With r2SCAN+D4, we obtain for AsTeS2 in P1 a shear modulus G of 4 GPa and an E-modulus of 10 GPa. Calculations on K2Mg3S4 in P2/c with r²SCAN yield a shear modulus G of 8 GPa and an E-modulus of 22 GPa. With r2SCAN+rVV10, we obtain for Sr2ZnGeSi2 in Pmm2 a shear modulus G of 45 GPa and an E-modulus of 108 GPa. Calculations on orthorhombic MnCu₂Te₃ in Imm2 with r²SCAN yield a shear modulus G of 9 GPa and an E-modulus of 26 GPa. Calculations on η-Zn₂Ti₄N with r²SCAN yield a shear modulus G of 72 GPa and an E-modulus of 186 GPa. Calculations on δ′-strontium metasilicate in P2₁/c with r²SCAN yield a shear modulus G of 45 GPa and an E-modulus of 115 GPa. Calculations on cubic Zn₃Ni₁₂Hf in Im3̄m with r²SCAN yield a shear modulus G of 85 GPa and an E-modulus of 222 GPa. Calculations on tetragonal Zn₃CoSc₄ in P4/mmm with r²SCAN yield a shear modulus G of 53 GPa and an E-modulus of 132 GPa. Calculations on rhombohedral Fe₁₇Ho₂C₃ in R3̄m with r²SCAN yield a shear modulus G of 82 GPa and an E-modulus of 210 GPa. With r²SCAN, we obtain for orthorhombic Fe₂DyB₂ in Fddd a shear modulus G of 63 GPa and an E-modulus of 168 GPa. Calculations on AgGaGeS4 in P1 with r²SCAN yield a shear modulus G of 17 GPa and an E-modulus of 43 GPa. Calculations on orthorhombic InBa₃Na in Cmcm with r2SCAN+rVV10 yield a shear modulus G of 9 GPa and an E-modulus of 21 GPa. Calculations on orthorhombic barium antimonate in Cmcm with r²SCAN yield a shear modulus G of 78 GPa and an E-modulus of 197 GPa. With r²SCAN, we obtain for trigonal AlCaGe₂ in P3̄m1 a shear modulus G of 41 GPa and an E-modulus of 100 GPa. With r2SCAN+rVV10, we obtain for perovskite CaZrS3 in Pnma a shear modulus G of 42 GPa and an E-modulus of 106 GPa. With r2SCAN+rVV10, we obtain for Ba3SiO5 in I4/mcm a shear modulus G of 43 GPa and an E-modulus of 111 GPa. With r²SCAN, we obtain for hexagonal aluminum diboride in P6/mmm a shear modulus G of 125 GPa and an E-modulus of 309 GPa. In the lab, it shows a Young's modulus of 412 GPa. Calculations on L21 FeRu₂Si with r²SCAN yield a shear modulus G of 137 GPa and an E-modulus of 352 GPa. Calculations on ScInS3 in R3m with r2SCAN+rVV10 yield a shear modulus G of 22 GPa and an E-modulus of 55 GPa. With r2SCAN+U, we obtain for triclinic V₂Cu₅O₁₀ in P1̄ a shear modulus G of 41 GPa and an E-modulus of 107 GPa. Calculations on orthorhombic ordered Mg₀.₅Cd₀.₅Se in Pna2₁ with r2SCAN+rVV10 yield a shear modulus G of 15 GPa and an E-modulus of 42 GPa. With r²SCAN, we obtain for Ba3Sc4O9 in R-3 a shear modulus G of 67 GPa and an E-modulus of 172 GPa. With r²SCAN, we obtain for orthorhombic Ga₃RhY₄ in Pmm2 a shear modulus G of 28 GPa and an E-modulus of 75 GPa. With r²SCAN, we obtain for Ca4SiN4 in P21/c a shear modulus G of 49 GPa and an E-modulus of 126 GPa.